First-principles data

one C atom replacing Si in the vicinity of the SiO2/4H-SiC(1-100) interface, at a depth of 1.3 Å in amorphous SiO2 from interface 1, 4-fold coordinated by O
functional: TASK
remark: one site in one model; one charge is only metastable; the same calculation in HSE06 missed its lab check
thermodynamic transition level ε(+1/0) relative to the 4H-SiC valence band maximum: -0.50 eV